DFT results

When Ta3Nb3Ir2 (space group Pmm2) is calculated with DFT-r2SCAN, the density of states within about 0.2 eV of the Fermi level is 0.459 states/eV per atom. We ran DFT-HSE06 on GaBa₂O₃Cl (space group P4/nmm) and found that its computed smallest direct gap is 3.737 eV. When Ag₃Zn (space group Pmmm) is calculated with DFT-PBEsol, the phonon-limited resistivity at 300 K is 3.8 μΩ cm. When Hg₃S₂Se (space group R3m) is calculated with SOGGA11-X, the volume is 27.8 Å³ per atom. When Al₄AgCa (space group F4̄3m) is calculated with PET-OMAD-S (machine-learned potential) (remark: without LO-TO splitting), the highest zone-center phonon is 401 cm⁻¹. We ran HSE03 on CaHOAt (space group C2/m) and found that its computed band gap is 3.16 eV. We ran DFT-PBEsol on LiSbAs₂ (space group I4̄2d) and found that its elastic constant C13 is 30.98 GPa, its elastic constant C33 is 50.18 GPa, its elastic constant C44 is 11.14 GPa, its Poisson's ratio (Hill average) is 0.366, its longitudinal speed of sound in a polycrystal is 3.242 km/s and its transverse speed of sound in a polycrystal is 1.490 km/s. When TiWHf₂Si₄ (space group Pmm2) is calculated with DFT-HSE06, the computed band gap is 0.00 eV.